Simulation summary

Compound & Space group & Method & Formation energy [eV per atom] \\
\hline
tetragonal Ba$_2$ZrPbO$_6$ & #123 & PBE & -2.48 \\